First-principles data

| crystal | space group | theory | magnetization M [μB/atom] |
|---|---|---|---|
| trigonal CoCrTa | P3m1 | RPBE | 1.08 |